Calculated properties

formula & space group & case & functional & remark & result \\
\hline
InAlBP3 & Imm2 & (010) surface, 5.5 Å film & GGA-PBEsol & - & ⟨d$_{NN}$⟩ 2.215 Å; film thickness (nucleus to nucleus) 4.362 Å; smallest interatomic separation 1.942 Å \\
HfPb$_5$O$_8$ (hafnium lead oxide) & P$\bar{4}$b2 & far configuration & PET-OMat-S (machine-learned potential) & - & pair interaction energy E$_{int}$ (negative values indicate attraction) -0.030 eV \\
PbPo & Fm-3m & (110) surface, 9.3 Å film & HSE06 hybrid DFT & - & ionization energy 4.85 eV \\
GdTe$_3$ (gadolinium telluride) & Cmcm & sheet, 2 layers thick & HSE06+D3(BJ) & - & magnetic moment per atom 1.75 Bohr magnetons per atom \\
ZrTe3 & P21/m & Hf substituting for Zr, 1 in 8 & r2SCAN+D3(BJ) & - & substitutional energy 0.41 eV \\
ordered MgIn$_{4.5}$Ga$_{0.5}$ & P4/mmm & - & r2SCAN meta-GGA & - & a-axis length 4.582 Å; unit-cell parameter c 13.87 Å \\
Ni-In-Au-Ag compound Ni$_2$In$_3$Au$_5$Ag$_2$ & Imm2 & - & PET-OMat-S (machine-learned potential) & - & max. Γ phonon freq. (computed cell) 199.2 1/cm \\
Rb$_2$TeO$_2$F$_4$ & - & (110) film, t$_{film}$ ≈ 10 Å, surface ∥ parent {10-10}_hex, K replacing the outermost Rb & TASK & - & electron affinity 1.76 eV \\
Hf-Pd-In compound HfPdIn & P$\bar{6}$2m & (10$\bar{1}$0) surface, 19.7 Å thick film & DFT-LDA & doubtful: it includes the strain energy of another functional's geometry & surface energy 2.09 J/m² \\
Pb$_2$RuBiO$_6$ (lead ruthenium bismuth oxide) & P2$_1$/c & (001) surface, 4.2 Å thick film & r2SCAN meta-GGA & not the ground state & electron affinity 4.36 eV \\
Hf$_2$CrN$_3$ (hafnium chromium nitride) & P$\bar{3}$m1 & substitutional cobalt on the chromium site, substituted fraction x = 1/8 & SCAN+rVV10 & doubtful: it includes the strain energy of another functional's geometry & substitutional energy 0.68 eV \\
ordered Cd$_{0.5}$Zn$_{0.5}$Se & I$\bar{4}$2d & substitutional antimony on the selenium site, substituted fraction x = 1/16 & DD-r2SCANH & - & calculated highest occupied to lowest unoccupied eigenvalue gap 0.000 eV; highest spin moment of any atom 0.286 Bohr magnetons \\
ordered AgCl$_{0.5}$Br$_{0.5}$ & I$\bar{4}$2d & (110) surface, 4.2 Å thick film & HSE06 hybrid DFT & - & calculated E$_g$ (direct) 3.477 eV \\
TiAu2Sn & P4/mmm & neutral Ti-on-Sn antisite, 32-atom cell, from the pure elements & OFR2 & doubtful: it includes the strain energy of another functional's geometry & ΔE$_f$ -0.24 eV \\
ordered CdS$_{0.75}$Te$_{0.25}$ & Cm & - & r2SCAN+rVV10 & - & mean atomic volume 27.2 Å³ per atom \\
Ba$_2$PtAs$_2$ (barium platinum arsenide) & C2/m & (010) surface, 4.3 Å thick film & vdW-DF3-opt1 & doubtful: it includes the strain energy of another functional's geometry & surface energy 0.75 J/m² \\